DFT results

Crystal & Case & Theory & Remark & Result \\
\hline
bare Mo(110) surface & reaction MoO2Cl2 → MoO2Cl* + Cl* at a full inhibitor layer of benzotriazole (bound by benzotriazole → C6H5N3*; 2.0 per nm²), 1.54 nm² cell, gas at 10 Pa & transition-state theory on optB88-vdW//r2SCAN+rVV10 & not checked against measurements; the inhibitors move aside, over an unknown barrier; with estimated vibrations & base-10 logarithm of the per-site forward rate in s⁻¹ at 400 °C, assuming no reverse reaction 4.2 \\
bare TiN(100) & reaction [C4H4N]* + MoO2Cl2 → Cl* + [C4H4N]MoO2Cl* at a full inhibitor layer of pyrrole (bound by pyrrole → C4H4N* + ½ H2; 3.9 per nm²), less one molecule per cell,, 1.78 nm² cell, gas at 10 Pa & transition-state theory on optB88-vdW//r2SCAN+rVV10 & not checked against measurements; from a constrained structure, not a true saddle; the top lies beyond the product, and no barrier on the way was located; with estimated vibrations & base-10 logarithm of the per-site forward rate in s⁻¹ at 400 °C, assuming no reverse reaction 4.2 \\
beta-Si3N4 (0001) with 6.0 OH and 6.0 NH groups per nm² & reaction O-H* + Mo(C6H6)2 → O-Mo(C6H6)(C6H6·H)*, 1.50 nm² cell, gas at 10 Pa & transition-state theory on HSE06-D3(BJ)//r2SCAN+rVV10 & r2SCAN+rVV10 missed its lab check on sticking probabilities; a lower path may exist; a structure isn't fully relaxed; the slab has a lower form & base-10 logarithm of the per-site forward rate in s⁻¹ at 250 °C, assuming no reverse reaction -9.6 \\
amorphous InGaZnO4 with 6.9 OH per nm² & reaction MoO2Cl2 → MoO2Cl* + Cl*, 1.16 nm² cell, gas at 10 Pa & transition-state theory on ωB97M-V//r2SCAN+rVV10 & r2SCAN+rVV10 missed its lab check on sticking probabilities; no saddle was found; one patch of a glass that a learned potential made; the adsorbed molecule has a nearly broken bond; the slab has a lower form & base-10 logarithm of the per-site forward rate in s⁻¹ at 250 °C, assuming no reverse reaction 4.2 \\
bare W(110) surface & reaction Si2Cl6 → Si(SiCl3)Cl2* + Cl* at a full inhibitor layer of butanethiol (bound by BuSH → C4H9* + S* + ½ H2; 2.7 per nm²), less one molecule per cell,, 1.48 nm² cell, gas at 10 Pa & transition-state theory on rev-vdW-DF2//r2SCAN+rVV10 & not checked against measurements; with estimated vibrations & base-10 logarithm of the per-site forward rate in s⁻¹ at 400 °C, assuming no reverse reaction 4.1 \\
a-SiO2 with an OH site density of 4.1 sites/nm² & reaction O-H* + Mo(C6H6)2 → O-Mo(C6H6)(C6H6·H)* at a full inhibitor layer of bis(dimethylamino)dimethylsilane (bound by SiMe2(NMe2)2 + H* → SiC4H12N* + C2H7N; 2.1 per nm²), less one molecule per cell,, 1.45 nm² cell, gas at 10 Pa & transition-state theory on optB88-vdW//r2SCAN+rVV10 & not checked against measurements; a spectator ligand has slipped on or left its metal; a structure isn't fully relaxed; one patch of a glass that a learned potential made; the reference layer relaxed to a lower form; the slab has a lower form; with estimated vibrations & base-10 logarithm of the per-site forward rate in s⁻¹ at 250 °C, assuming no reverse reaction -8.7 \\
amorphous MoO3 surface bearing 4.1 OH groups per square nanometer, a model of the native oxide on Mo metal & reaction MoCl5 → MoCl4* + Cl* at a full inhibitor layer of 3-hexyne (bound by hexyne + H* → C6H11*; 2.7 per nm²), 1.46 nm² cell, gas at 10 Pa & transition-state theory on r2SCAN+rVV10 & not checked against measurements; an unconfirmed saddle; may be too low, as electrons probably enter the slab's coarsely sampled conduction band; one patch of a glass that a learned potential made; with estimated vibrations & base-10 logarithm of the per-site forward rate in s⁻¹ at 400 °C, assuming no reverse reaction 4.0 \\
bare Ru(10-10) & reaction MoO2Cl2 → MoO2Cl* + Cl*, 0.92 nm² cell, gas at 10 Pa & transition-state theory on r2SCAN+rVV10 & this method missed its lab check on sticking probabilities; no saddle was found; r2SCAN+rVV10's magnetism here may be an artefact; the path is probably at a poor site & base-10 logarithm of the per-site forward rate in s⁻¹ at 250 °C, assuming no reverse reaction 4.2 \\